DFT results

DFT-PBEsol predicts that Cl replacing Sc at the metastable variant of the coincidence interface between Al3Sc(111) and wurtzite AlN(000-1) with N termination (1 solute per 1.16 nm², 4:13 surface unit cell match, twist angle 13.9°, AlN strain 3.2% and 3.2%) (remark: not checked against measurements; an idealized interface, with no sites tried inside the AlN; the clean interface may be only metastable; the solute relaxes over 1 Å off that site) has a segregation energy at the most stable site, relative to a substitutional site in bulk Al3Sc (negative = favorable segregation) of -3.05 eV.

DFT-r2SCAN predicts that Ti substituting for Sc at the coincidence interface of Al3Sc(111) with Ru(0001) (one solute atom per 0.87 nm², matched at 3:13 surface cells, rotated by 16.1°, Ru strained by 2.7% and 2.7%) (remark: not checked against measurements; an idealized interface, with no sites tried inside the Ru) has a segregation energy at the most stable site, relative to a substitutional site in bulk Al3Sc (negative = favorable segregation) of -0.33 eV.